Calculated properties

Calculations on a S substitutional on Te (STe) (6-fold site) in monoclinic Sb8Te3 (space group C2/m) (1 out of 9) with r²SCAN+D3(BJ) yield a lattice constant a of 7.422 Å, a length of lattice vector b of 4.289 Å, a lattice constant c of 21.63 Å, a mean dopant-site bond length (CN = 6) of 3.020 Å and a relative change in volume per atom of -1.008 %.
Calculations on the (0001) hexagonal Au2Sb surface (space group P63/mmc) (8.6 Å thick) with GGA-PBEsol yield a specific surface energy of 1.22 J m⁻².
With r²SCAN, we obtain for the (010) surface of VRh5 (space group Cmmm) (16.9 Å film) an average DOS within approximately ±0.2 eV of the Fermi level of 0.879 states/eV per atom.
Calculations on the (001) orthorhombic In2NaI3 surface (space group Immm) (7.2 Å thick) with HSE yield a mean distance to the closest neighbouring atom of 3.294 Å, a geometric slab thickness excluding atomic radii of 4.765 Å and a shortest interatomic distance of 3.219 Å.